Calculated properties

crystal, system, method, remark, Co 2p3/2 core-level shift with respect to the substrate line [eV]
bare Co(0001), "surface Co atom (bonded to 9 Co, and to O of the adsorbate; 0.2 Å above the adsorbate-free surface's top heavy atom) beside intact adsorbed HCOOH, coverage 1.19 per nm²", PBEsol ΔSCF on r2SCAN+rVV10 geometries, about the mean of a spin-split line, -0.13